First-principles data

We ran GGA-PBEsol on Ti2InP (space group P6_3/mmc) and found that its heat of formation is -0.79 eV per atom.